{"formula": "Sr2ZrPdO6", "sg": "Fm-3m", "xc": "DFT-PBEsol", "cell volume per atom [Å3/atom]": 12.8}
{"formula": "HfTi2Fe", "sg": "Immm", "xc": "DFT-r2SCAN", "mean density of states in a window of roughly ±0.2 eV centred on EF [states/eV per atom]": 0.891, "mean magnitude of the group velocity on the Fermi surface [10⁵ m/s]": 2.471}